DFT results

| formula | case | functional | remark | result |
|---|---|---|---|---|
| a-InGaZnO4 cooled at a rate of 270 × 10¹² K/s | Zn atom (with a share of the trapped electrons; neighbours O at 1.98, 2.17 and 2.20 Å; nearest metal In at 2.58 Å; 1.57 Å from the defect) at an O vacancy with one H 3.0 Å away (charge -1; as H on metal; the missing O was bonded to 1 In, 1 Ga and 1 Zn; the metals nearest to the vacant site are Zn at 1.6 Å, In at 2.0 Å, Ga at 2.5 Å, Zn at 3.1 Å and Zn at 3.5 Å) | r²SCAN | such values missed their lab check; a learned potential made the glass; it may ionize in a larger cell; metals trap two of the electrons, and in HSE06 such forms are almost never as stable as charge +1; includes a lasting rearrangement of the glass | ⁶⁷Zn quadrupolar coupling constant C_Q -25.5 MHz; η_Q 0.53 |
| a-InGaZnO (In:Ga:Zn = 1:1:4) | Zn atom (bonded to 4 O; 3.70 Å from the defect) at an O vacancy (charge 0; the missing O was bonded to 2 Ga and 2 Zn; nearest metals Ga at 1.5 Å, Ga at 1.6 Å, Zn at 2.5 Å, Zn at 2.8 Å and Zn at 3.3 Å) | HSE06 on r²SCAN geometries | such values missed their lab check; a learned potential made the glass; includes a lasting rearrangement of the glass | ⁶⁷Zn quadrupolar coupling constant C_Q 14.7 MHz |
| amorphous GaZnO_x (Ga/Zn = 1/1) | Zn atom (bonded to 4 O; 3.26 Å from the defect) at an O vacancy (charge 0; the missing O was bonded to 2 Ga and 1 Zn; nearest metals Ga at 1.5 Å, Ga at 1.6 Å, Zn at 2.3 Å, Zn at 3.3 Å and Ga at 3.6 Å) | LAK on r²SCAN geometries | such values missed their lab check; a learned potential made the glass | ⁶⁷Zn quadrupolar coupling constant C_Q 18.3 MHz |
| amorphous InZnO_x (In/Zn = 1/2) | Zn atom (bonded to 4 O; 3.18 Å from the defect) at interstitial H (charge -1; as H on metal; nearest metals Zn at 1.6 Å, In at 1.8 Å, Zn at 2.4 Å, Zn at 2.9 Å and Zn at 3.1 Å) | r²SCAN | such values missed their lab check; a learned potential made the glass; usually not the lowest form at this charge | ⁶⁷Zn quadrupolar coupling constant C_Q 23.7 MHz; η_Q 0.52 |
| a-InGaZnO (In:Ga:Zn = 5:1:6) | Zn atom (bonded to 4 O at 1.94 to 2.02 Å), defect-free, quenched sample 5 | r²SCAN with semicore states | such values missed their lab check; a learned potential made the glass | ⁶⁷Zn quadrupolar coupling constant C_Q 23.5 MHz |
| amorphous GaZnO_x (Ga/Zn = 5/1) | Zn atom (bonded to 4 O; 3.85 Å from the defect) at an O vacancy holding two H (charge +2; as one H on metal and a hydroxyl; the missing O was bonded to 3 Ga; nearest metals Ga at 1.9 Å, Ga at 2.0 Å, Ga at 2.1 Å, Zn at 3.0 Å and Ga at 3.1 Å) | HSE06 on r²SCAN geometries | such values missed their lab check; a learned potential made the glass; the sign means little, as η is near 1 | ⁶⁷Zn quadrupolar coupling constant C_Q -22.9 MHz |
| amorphous InZnO_x (In/Zn = 2/1) | Zn atom (bonded to 4 O; 3.97 Å from the defect) at an O vacancy holding one H (charge +1; as H on metal; the missing O was bonded to 4 In; nearest metals In at 1.9 Å, In at 2.4 Å, In at 2.4 Å, In at 2.8 Å and Zn at 3.5 Å) | HSE06 on r²SCAN geometries | such values missed their lab check; a learned potential made the glass | ⁶⁷Zn quadrupolar coupling constant C_Q -14.5 MHz |
| a-InGaZnO (In:Ga:Zn = 1:1:2) | Zn atom (bonded to 4 O; 3.51 Å from the defect) at an O vacancy (charge 0; the missing O was bonded to 1 Ga and 2 Zn; nearest metals Zn at 1.6 Å, Ga at 1.6 Å, Zn at 2.1 Å, Zn at 3.3 Å and Ga at 3.3 Å) | LAK on r²SCAN geometries | such values missed their lab check; a learned potential made the glass; includes a lasting rearrangement of the glass | ⁶⁷Zn quadrupolar coupling constant C_Q -15.4 MHz |
| amorphous GaZnO_x (Ga/Zn = 1/5) | Zn atom (bonded to 4 O; 3.35 Å from the defect) at interstitial H (charge -1; as H on metal; nearest metals Zn at 1.6 Å, Ga at 1.7 Å, Ga at 3.1 Å, Zn at 3.2 Å and Zn at 3.4 Å) | LAK on r²SCAN geometries | such values missed their lab check; a learned potential made the glass; usually not the lowest form at this charge | ⁶⁷Zn quadrupolar coupling constant C_Q -21.9 MHz |
| amorphous InZnO_x (In/Zn = 1/5) | Zn atom (bonded to 4 O; 3.15 Å from the defect) at interstitial H (charge +1; as a hydroxyl; nearest metals Zn at 2.4 Å, Zn at 2.4 Å, Zn at 2.5 Å, Zn at 2.8 Å and Zn at 2.8 Å) | LAK on r²SCAN geometries | such values missed their lab check; a learned potential made the glass | ⁶⁷Zn quadrupolar coupling constant C_Q -26.6 MHz |
| amorphous In-Ga-Zn oxide (In:Ga:Zn = 2:1:3) | Zn atom (bonded to 4 O; 3.67 Å from the defect) at an O vacancy with one H 3.7 Å away (charge +1; as H on metal; the missing O was bonded to 3 In and 2 Zn; the metals nearest to the vacant site are Zn at 2.2 Å, In at 2.2 Å, In at 2.3 Å, In at 2.5 Å and Zn at 2.5 Å) | LAK on r²SCAN geometries | such values missed their lab check; a learned potential made the glass | ⁶⁷Zn quadrupolar coupling constant C_Q 26.3 MHz |
| amorphous InZnO_x (In/Zn = 1/3) | Zn atom (bonded to 4 O; 3.69 Å from the defect) at interstitial H (charge +1; as a hydroxyl; nearest metals Zn at 2.4 Å, Zn at 2.4 Å, Zn at 2.6 Å, In at 2.6 Å and In at 2.9 Å) | r²SCAN | such values missed their lab check; a learned potential made the glass | ⁶⁷Zn quadrupolar coupling constant C_Q 18.0 MHz; η_Q 0.89 |
| a-InGaZnO (In:Ga:Zn = 10:1:1) | Zn atom (bonded to 4 O; 3.68 Å from the defect) at an O vacancy holding two H (charge 0; as two H on metals; the missing O was bonded to 2 Ga and 1 Zn; nearest metals Ga at 1.6 Å, Ga at 2.1 Å, Zn at 2.1 Å, Ga at 3.2 Å and In at 3.5 Å) | LAK on r²SCAN geometries | such values missed their lab check; a learned potential made the glass; includes a lasting rearrangement of the glass | ⁶⁷Zn quadrupolar coupling constant C_Q 23.0 MHz |
| amorphous InZnO_x (In/Zn = 1/1) | Zn atom (bonded to 4 O; to 5 O without the defect; 2.46 Å from the defect) at an O vacancy (charge +2; the missing O was bonded to 2 In and 2 Zn; nearest metals In at 2.2 Å, Zn at 2.3 Å, Zn at 2.5 Å, In at 2.7 Å and Zn at 2.9 Å) | r²SCAN | such values missed their lab check; a learned potential made the glass; includes a lasting rearrangement of the glass | ⁶⁷Zn quadrupolar coupling constant C_Q 40.8 MHz; η_Q 0.42 |
| amorphous In-Ga-Zn oxide (In:Ga:Zn = 1:3:2) | Zn atom (bonded to 4 O; 2.75 Å from the defect) at interstitial H (charge -1; as a hydroxyl; nearest metals Ga at 2.4 Å, Ga at 2.7 Å, Ga at 2.7 Å, Zn at 2.7 Å and Zn at 2.7 Å) | LAK on r²SCAN geometries | such values missed their lab check; a learned potential made the glass; metals trap two of the electrons, and in HSE06 such forms are almost never as stable as charge +1; includes a lasting rearrangement of the glass | ⁶⁷Zn quadrupolar coupling constant C_Q 15.5 MHz |
| amorphous GaZnO_x (Ga/Zn = 1/2) | Zn atom (bonded to 4 O at 1.92 to 2.22 Å), defect-free, quenched sample 6 | r²SCAN with semicore states | such values missed their lab check; a learned potential made the glass | ⁶⁷Zn quadrupolar coupling constant C_Q 27.2 MHz |